Computed values

W2MoReS8 [No. 44], -2.4% uniaxial strain along [100] by optB88-vdW => DOS near EF (about ±0.4 eV) 0.221 states/eV per atom, strain energy 5.450 meV per atom, uniaxial tensile stress (negative in compression) -4.297 GPa
PtCoNiPdSi8 [R3m] by DFT (PBEsol) => DOS near EF (about ±0.4 eV) 0.232 states/eV per atom
W5Mo2C7 [No. 8], +3.6% uniaxial strain along [001], other dimensions held by DFT (r2SCAN) => DOS near EF (about ±0.4 eV) 0.165 states/eV per atom, strain energy 30.18 meV per atom, uniaxial tensile stress (negative in compression) 24.57 GPa
TiTa5Ir6 [No. 10], at 12 GPa by DFT (r2SCAN) => DOS near EF (about ±0.4 eV) 0.561 states/eV per atom
Pt2Ni6GeSi7 [No. 6], at 5 GPa by DFT (r2SCAN) => DOS near EF (about ±0.4 eV) 0.267 states/eV per atom
H2MnFeO4 [No. 26], at 6 GPa by WC => DOS near EF (about ±0.4 eV) 0.306 states/eV per atom, degree of spin polarisation around EF -93.90 %, maximum local spin moment 3.647 μ_B
WMoIrO9 [No. 99], at 6 GPa by DFT (PBE) (remark: doubtful: the average over energy may be far from the value at the Fermi level itself, and can even change the other way) => DOS near EF (about ±0.4 eV) 0.276 states/eV per atom
Pt2NCl [No. 77] by DFT (PBEsol) => DOS near EF (about ±0.4 eV) 0.619 states/eV per atom
KCo2Zn9 [No. 191] by AM05 => DOS near EF (about ±0.4 eV) 0.530 states/eV per atom
In5Bi3 [No. 140], -2% uniaxial strain along [110] by DFT (LDA) => DOS near EF (about ±0.4 eV) 0.487 states/eV per atom, uniaxial tensile stress (negative in compression) -0.843 GPa
Hf2TiMoO8 [No. 8] by DFT (PBEsol) (remark: doubtful: a missing or small moment may come from starting with too little spin, or none) => DOS near EF (about ±0.4 eV) 0.443 states/eV per atom
TiRuIr2O8 [No. 35], +1.6% uniaxial strain along [010] by SCAN => DOS near EF (about ±0.4 eV) 0.458 states/eV per atom